First-principles data

When vacant O site near the boundary between non-crystalline La2O3 and non-crystalline HfO2 (5.2 Å into the amorphous HfO2 from interface 2, at a site bonded to 3 Hf) is calculated with HISS (remark: one site in one model; shallow levels aren't counted; includes a wider rearrangement of the stack; a lower structure may be missing), the equilibrium trap charge state with EF at Ev of a-La2O3 is 2 e and the stable charge state with the Fermi level at the conduction band minimum of a-La2O3 is -2 e.